1. ZB gallium arsenide, complex of the lithium interstitial and gallium-site copper (Liᵢ–Cu_Ga), charge -1, atom: As with 1 Cu at 2.42 Å, 3 Ga at 2.43 to 2.46 Å and 1 Li at 2.69 Å, 2.4 Å from the defect: r2SCAN Bader charge of As (ground state) -0.68 e, change in the Bader charge of As (from the perfect crystal) -0.01 e